First-principles data

* m-HfO₂, Nb–In defect pair (Nb_Hf–In_Hf), defect charge -1, electron spin 1/2, point symmetry ~C1: HSE net spin on all the Hf atoms 0.03 electrons, net spin on all the In atoms 0.00 electrons, net spin on all the Nb atoms 0.77 electrons, net spin on all the O atoms 0.19 electrons